First-principles data

Compound, Space group, System, Method, Remark, Result
baddeleyite (ZrO₂), -, "Ge_Zr–Ta_Zr pair, charge +1, atom: O with 1 Ge at 1.93 Å, 1 Ta at 2.11 Å and 1 Zr at 2.22 Å, 1.9 Å from the defect", r2SCAN, -, O Bader charge q (ground state) -1.28 e; Bader charge difference Δq of O (defective minus pristine crystal) 0.02 e
"HfO₂(-111) (monoclinic, hydroxylated, 2.3 terminal OH nm⁻² + 2.3 bridging OH nm⁻²)", -, "surface O atom (bonded to Hf, and to Sn of the adsorbate; level with the adsorbate-free surface's top heavy atom) beside the adsorbed product of the step O-H* + O-Sn(NMe2)3* → (O)2Sn(NMe2)2* + HNMe2 (earlier: Sn(NMe2)4 binds at O-H and loses NMe2 as HNMe2), adsorbed at an areal density of 0.76/nm²", r2SCAN on r2SCAN+rVV10 geometries, the product may have lower forms, "ground-state q_Bader(O) -1.23 e; Bader charge on O in the core-hole state, including the charge of the hole -0.74 e"
hydroxyl-covered wurtzite-type ZnO(0001) bearing 5.6 bridge-bonded OH groups per square nanometer, -, "surface O atom (bonded to H and Zn, and to In of the adsorbate; 0.5 Å above the adsorbate-free surface's top heavy atom) beside the adsorbed product of the step O-H* + In(acac)3 → O-In(acac)2* + Hacac, adsorbed at an areal density of 0.92/nm²", r2SCAN on r2SCAN+rVV10 geometries, the slab has an unscreened polarization field; the product may have lower forms, "ground-state q_Bader(O) -1.26 e; Bader charge on O in the core-hole state, including the charge of the hole -0.99 e"
(101) surface of α-cristobalite SiO₂ with a single-silanol density of 4.9 nm⁻², -, "surface O atom (bonded to Si, and to V of the adsorbate; 0.3 Å below the adsorbate-free surface's top heavy atom) beside the adsorbed product of the step O-VCl3* + NH3 → O-VCl2(NH2)* + HCl (earlier: VCl4 binds at O-H and loses Cl as HCl), adsorbed at an areal density of 0.61/nm²", r2SCAN on r2SCAN+rVV10 geometries, the product may have lower forms, "ground-state q_Bader(O) -1.33 e; Bader charge on O in the core-hole state, including the charge of the hole -0.81 e"
amorphous Al2O3 with 7.2 F per nm², -, "O atom (bonded to C, and to Al of the surface) of intact adsorbed W(CO)6, coverage 0.90 per nm²", r2SCAN on r2SCAN+rVV10 geometries, "one small patch, and a learned potential made the glass; the surface is metastable, as it has a lower form", "ground-state q_Bader(O) -1.26 e; Bader charge on O in the core-hole state, including the charge of the hole -0.77 e; increase in the adsorbate's Bader electron population with the core hole (an overestimate of the charge transfer) 0.06"
HfZrO₄, "Pc, No. 7", "N_O–Ta_Hf pair, polar orthorhombic phase, alternating Hf/Zr (001) layers, charge state +2, O site coordinated by 2 Hf (2.04–2.13 Å) and 1 Zr (2.17 Å)", r2SCAN, -, net Bader charge of one oxygen atom located 3.6 Å from the centre of the defect -1.32 e; net Bader charge of one oxygen atom located 3.7 Å from the centre of the defect -1.32 e; net Bader charge of one oxygen atom located 4.2 Å from the centre of the defect -1.35 e